r2SCAN+rVV10 gives the etch step (*O)3SiCl + HF(g) → (*O)3SiF + HCl(g) (HF replacing Cl) on SiO2(101) surface in the α-cristobalite phase with a silanol number of 4.9 OH/nm² (single silanols) (in-plane cell area of 1.63 nm²) (remark: charges from the smooth valence density) a Bader charge of the reacting Si atom at the transition state of 3.19 e, a Bader charge of the reacting Cl atom at the transition state of -0.67 e, a Bader charge of the reacting F atom at the transition state of -0.80 e and a Bader charge of the reacting H atom at the transition state of 0.67 e. r2SCAN+rVV10 gives the reaction phenol → OPh* + H* (by O-H scission, opening one of the surface's Si-N bonds) on amorphous Si3N4, surface groups: 4.3 NH2/nm² + 4.3 NH/nm² (supercell area of 1.16 nm²) (remark: one patch of a glass that a learned potential made; the slab has a lower form) a Bader charge of the reacting Si atom at the transition state of 3.16 e, a Bader charge of the reacting N atom at the transition state of -1.67 e, a Bader charge of the reacting O atom at the transition state of -1.29 e and a Bader charge of the reacting H atom at the transition state of 0.43 e.